## amorphous InGaZnO4 of low density (4.75 g/cm³), H atom (neighbours Ga at 1.72 Å (which has 4 O), Zn at 1.73 Å (3 O); nearest O at 2.73 and 2.75 Å) at interstitial H (charge -1; as H on metal; nearest metals Ga at 1.7 Å, Zn at 1.7 Å, Zn at 3.4 Å, In at 3.6 Å and Zn at 3.6 Å)
HSE06 on r2SCAN geometries results
remark: such values missed their lab check, which had only other elements; a learned potential made the glass; usually not the lowest form at this charge
²H quadrupolar coupling constant (C_Q): 0.064 MHz
asymmetry parameter η of the electric field gradient tensor: 0.39